Q: What does PBEsol give for Li3Au (space group Fm-3m)?
A: The calculated E_gap is 0.00 eV.

Task: estimate the PET-OMAD-S (machine-learned potential) result for NaScSe2 (space group R-3m).
Answer: B_0 45 GPa